First-principles data

transition-state theory on r²SCAN+rVV10 (no better than guessing on published processes) run on bare (100) face of TiN vs. amorphous SiO2 with 4.1 OH per nm², initial uptake of WCl5 after the inhibitor acetylacetone (enol) (100 Pa; a full layer wherever it stays), precursor pressure of 10 Pa (remark: this method missed its lab check on sticking probabilities; first steps on ideal surfaces, not a film's selectivity; one patch of a glass that a learned potential made; the limits are for a further step that takes 1 s or no time; the slab has a lower form; this approach missed its lab check on selectivity) finished: lower limit of log10 of the uptake rate on TiN(100) over that on SiO2 at 250 °C = -10.1, lower limit of log10 of the uptake rate on TiN(100) over that on SiO2 at 400 °C = -10.2, lower limit of log10 of the uptake rate on TiN(100) over that on SiO2 at 550 °C = -11.1, upper limit of log10 of the uptake rate on TiN(100) over that on SiO2 at 250 °C = 0.1, upper limit of log10 of the uptake rate on TiN(100) over that on SiO2 at 400 °C = -5.1, upper limit of log10 of the uptake rate on TiN(100) over that on SiO2 at 550 °C = -4.7